First-principles data

elementary step SiHCl3* → SiHCl2* + Cl* on CoSi(100) (Co/Si termination, CH2CHCH2 precoverage 3.4 nm⁻²), surface cell area 1.17 nm² | optB88-vdW//rev-vdW-DF2 (remark: the same calculation in rev-vdW-DF2 missed its lab check on clean surfaces' barriers; the barrier may be too high, as the path starts above the reactants' lowest state; the layer rearranges into a higher form than its reference, and a lower one may exist; the barrier may be too low, as DFT didn't follow the whole path) | transition-state energy referenced to the vapor-phase reactant: -0.08 eV | change in apparent activation energy relative to the clean surface, both measured from the gas phase: 0.89 eV
amorphous oxide of In and Zn in the atomic ratio 1:2, O atom (bonded to 3 Zn; to 1 In and 3 Zn without the defect; 1.61 Å from the defect) at interstitial H (charge +1; as a hydroxyl; nearest metals Zn at 2.2 Å, In at 2.5 Å, In at 2.7 Å, Zn at 2.8 Å and Zn at 2.9 Å) | DFT (r2SCAN) (remark: such values missed their lab check; a learned potential made the glass) | ¹⁷O quadrupole coupling C_Q (eQV_zz/h): 2.64 MHz | quadrupole asymmetry parameter η: 0.61
reaction Ru(cymene)(chd)* → Ru(cymene)* + chd* on Ru(0001) precovered with 5.0 O per nm², 1.59 nm² cell, chd: 1,3-cyclohexadiene, cymene: p-cymene | harmonic transition-state theory on RPBE//rev-vdW-DF2 (remark: the barrier may be too high, as the path starts above the reactants' lowest state; the path may rise further; only an estimate, as no saddle converged; may be too fast, as any rise to the separated fragments isn't counted; the reactant is unbound in this method, so this means little) | log10 of the forward rate constant in s⁻¹ at 200 °C: -9.0 | log10 of the forward rate constant in s⁻¹ at 300 °C: -5.1 | log10 of the forward rate constant in s⁻¹ at 400 °C: -2.4
reaction Ni(CH2CHCH2)(Cp)* → Ni(cyclo[CCHCHCHCH])(CH2CHCH2)* + H* on Ni/Si-terminated NiSi(111) precovered with 3.5 CH3 per nm², surface cell area 1.16 nm² | harmonic transition-state theory on optB88-vdW//rev-vdW-DF2 (remark: the same calculation in rev-vdW-DF2 missed its lab check on clean surfaces' barriers; the layer rearranges into a higher form than its reference, and a lower one may exist; the barrier may be far too high, as the path may not begin at the reactant's lowest pose; may be too fast, as any rise to the separated fragments isn't counted) | log10 of the forward rate constant in s⁻¹ at 200 °C: 1.2 | log10 of the forward rate constant in s⁻¹ at 300 °C: 3.3 | log10 of the forward rate constant in s⁻¹ at 400 °C: 4.7
wurtzite GaN (P63mc), B on Ga's site next to interstitial N, charge +2, Cs symmetry, local vibrational mode: the highest of 11, shared by the defect's B and N | DFT (r2SCAN) | isotopic shift in harmonic frequency on replacing the defect's ¹⁴N with ¹⁵N: -24.3 cm⁻¹ | change in harmonic wavenumber when the defect's boron-11 atom is replaced by boron-10: 25.8 cm⁻¹
N on O's site near the interface of amorphous HfO2 on amorphous InGaZn4O7, 2.8 Å into the amorphous HfO2 from interface 2, at a site bonded to 3 Hf + 1 Zn | hybrid DFT (HSE06) (remark: one site in one model; includes a wider rearrangement of the stack; not converged with the cell's size; this method missed its lab check) | defect level (+5/+2) above EV of a-InGaZn4O7: 1.87 eV | (+5/+2) charge transition level below the CBM of amorphous InGaZn4O7: 0.60 eV | defect level (+5/+2) above EV of a-HfO2: 1.81 eV | (+5/+2) charge transition level below the CBM of amorphous HfO2: 3.75 eV | defect level (+2/+1) above EV of a-InGaZn4O7: 1.95 eV | (+2/+1) charge transition level below the CBM of amorphous InGaZn4O7: 0.52 eV
InGaZnO4 (R3m) with Te on 11.1% of the In sites (1.4×10²¹ cm⁻³), crystal with Ga and Zn in separate layers, periodic array of neutral dopants, at the undoped r2SCAN lattice, site symmetry m, no spin-orbit coupling | TASK on r2SCAN geometries (remark: the same calculation in HSE06 missed its lab check; another form is close in energy, and other methods may prefer it) | Fermi level position with respect to the valence band edge (EF − Ev): 3.854 eV | absorption-edge blueshift: 1.198 eV | electron conductivity effective mass: 0.526 mₑ | bare plasma energy: 1.89 eV
amorphous SiO2 bearing 2.1 trimethylsiloxy (OSiMe3) groups and 2.1 OH per nm², C atom (in C4H8O; bonded to H, O and C, and to C of the surface) of reacted butanal (turned into C5H11O (with CH3 from the slab, on Si)), adsorbed at an areal density of 0.69/nm² | PBEsol ΔSCF on r2SCAN+rVV10 geometries (remark: its lab check passed, but had no case like this; one small patch, and a learned potential made the glass; the surface is metastable, as it has a lower form; other products may be lower) | C 1s core-level binding energy (CLBE, from the surface's pre-adsorption vacuum level, aligned to one measured peak): 291.19 eV
decomposition of surface-bound MoOBr to surface-bound MoBr and O on Si-terminated Mo3Si(110) bearing an O precoverage of 8.9 per nm², surface cell area 1.35 nm² | RPBE//rev-vdW-DF2 (remark: this method puts whole depositions too far uphill; the surface itself rearranges; the layer rearranges into a lower form than its reference; the layer has a lower arrangement that the search missed) | ΔEr (each adsorbed species calculated separately): -0.18 eV
polar orthorhombic (Pca21) Hf0.5Zr0.5O2 with Er on 6.25% of the cation sites and compensating vacancies on 1.56% of the O sites, (001) film at +2% biaxial strain, one quasi-random Hf15Zr15Er2O63 cell, uniform polarization reversal with the polar and spacer layers swapping roles | HSE06 on r2SCAN+rVV10 geometries (remark: not checked against measurements; the path passes a structure below both polar states; probably an upper bound; may be too low, as this method's own top may lie elsewhere) | transition-state energy for polarization switching, relative to the initial polar state: 7.8 meV per formula unit
BeSe (#216), under (111)[-1-12] shear, all other stress components relaxed | DFT (PBEsol) (remark: not checked against measurements) | engineering shear strain at peak shear stress: 31.5 %
Ti2N (#136), diffusion of interstitial P, at the energy minimum P displaces one N atom and sits on its lattice site | RPBE on rescaled r2SCAN geometries (remark: not checked against measurements; the lowest interstitial has a host atom off its site, which may take a high barrier to reach; in the undisturbed crystal it would dissolve less, bind to vacancies more strongly and perhaps move faster; a lower path may have been missed; reaching this path from the most stable site may cost more) | diffusion barrier along [001] without ZPE correction: 0.63 eV | diffusion barrier along [001] with r2SCAN zero-point correction: 0.60 eV
intermediate of the gas-phase ligand exchange Mo((CH3)3CN)2(N(CH3)2)2 + AlH3 → MoH((CH3)3CN)2(N(CH3)2) + AlH2(N(CH3)2), S = 0, new bonds formed and old bonds not yet broken | ωB97X-D3(BJ) | Mo–N separation for the bond that undergoes scission in the reaction: 2.21 Å | bond order (Mayer) of the Mo–N bond broken on going from reactants to products: 0.46 | Al–H separation for the bond that undergoes scission in the reaction: 1.67 Å | bond order (Mayer) of the Al–H bond broken on going from reactants to products: 0.56 | separation of the molybdenum and hydrogen atoms between which the reaction forms a bond: 1.94 Å | MBO of the Mo–H bond that forms in the reaction: 0.32
bare TiN(100), surface Ti atom (bonded to 5 N, and to Ga of the adsorbate; level with the adsorbate-free surface's top heavy atom) beside the adsorbed product of the step GaMe3 → GaMe2* + Me*, coverage 0.86 per nm² | r2SCAN+rVV10 (remark: the program warned about the relaxation's electronic state; the product may have lower forms) | minimum Ti–N bond length: 2.04 Å | d_max(Ti–N): 2.23 Å | distance from surface Ti to the bonded Ga atom of the adsorbate: 2.60 Å
W2C (#162), In interstitial | DFT (r2SCAN) (remark: not checked against measurements) | E_sol(In) vs. bulk In: 7.91 eV
reaction AlH(acac)* → AlH* + acac* on Al/Cu-terminated θ-CuAl2(101), acac: acetylacetonate | RPBE//rev-vdW-DF2 | barrier height from the adsorbed reactant to the transition state: 0.86 eV
interstitial C in the subsurface of Si/Ti-terminated Ti5Si3(0001), most stable subsurface site within 2.15 Å of the surface, 2.1 C per nm² | r2SCAN+rVV10 on rescaled rev-vdW-DF2 geometries (remark: the same calculation in rev-vdW-DF2 missed its lab check on pure metals; the slab may have a lower magnetic state) | E_abs(C) relative to gas-phase CH4 minus 2 H2 (negative = energetically favorable): -1.34 eV | energy relative to adsorbed C: -2.36 eV
β-Ga2O3, pair made of a Ca-on-Ga substitution and the O vacancy, CN(Ga site) = 6 O at 2.00 Å on average, CN(O site) = 3 Ga at 1.87 Å on average, total moment 1 μ_B in the 0 charge state and 0 μ_B in the -1 charge state, using the metastable structure of the 0 charge state | DFT (r2SCAN) (remark: one charge is never the lowest (negative U); such energies were too low in their lab check) | vertical emission energy for radiative capture of an electron by the defect in charge state 0: 0.28 eV | vertical photoionization energy for electron emission from charge state -1: 2.76 eV
gas-phase channel e⁻ + WOCl4·C4H8O → WOCl4 + C4H8O•⁺ + 2 e⁻, thf: tetrahydrofuran | PBE0-D3(BJ)//ωB97X-D3(BJ) (remark: not checked against measurements) | thermochemical reaction threshold ΔE(0 K): 9.88 eV
InMe3 adsorbed on GaAs(100)-(2×2), ending in As-S pairs, coverage 0.78 per nm², intact | r2SCAN+rVV10 (remark: not checked against measurements; at best metastable, as a reacted form is lower in r2SCAN+rVV10) | E_slab+ads − E_slab − E_ads,free: -0.90 eV
HfO2 on Si(001) with an interfacial SiO2 layer, O atom (bonded to 2 Si at 1.62 to 1.64 Å with an angle of 149°; 2.0 Å from the defect's centre; at the Si/SiO2 interface at the channel's lower face) at a Si dangling bond (backed by two Si and one O) with added F (charge 0; 0.1 Å into the amorphous SiO2 from the Si/SiO2 interface at the channel's lower face) in a stack | HSE06 ΔSCF (remark: atoms' shifts narrowly missed their lab check; one small model of the interface) | O 1s chemical shift relative to the same atom in the absence of the defect: 0.16 eV
bare rutile TiO2(110), recoil ejection of Ti from the surface, Ti knocked outward at 0° to the surface normal, starting 1.44 Å below the highest atom, 5 Ti-O bonds to the substrate, 1.15 nm² supercell at 0 K | r2SCAN+rVV10 on r2SCAN geometries (remark: not checked against measurements; the free atom's calculated spin isn't the real one's) | unrelaxed removal energy of neutral Ti (all atoms fixed): 21.15 eV
LaCl3(10-10), reaction La* + 3 Cl* + H(Me2amd)(g) → La vacancy + LaCl2(Me2amd)(g) + HCl(g) (Me2amd = N,N'-dimethylacetamidinate) at a top La atom (originally bonded to 8 Cl), 1.96 nm² cell | rev-vdW-DF2//r2SCAN+rVV10 (remark: r2SCAN+rVV10 missed its lab check on which materials etch) | overall ΔE per removed atom: 4.63 eV
hydroxylated α-Al2O3(0001) (15.3 bridging OH/nm²), I atom (bonded to Al; accepting 2 H bonds from O; one of 3 alike) of intact adsorbed AlI3, adsorbed at an areal density of 0.73/nm² | r2SCAN ΔSCF on r2SCAN+rVV10 geometries (remark: its lab check passed, but had no case like this) | I 3d5/2 core-level binding energy (CLBE, from the surface's pre-adsorption vacuum level, aligned to one measured peak): 622.73 eV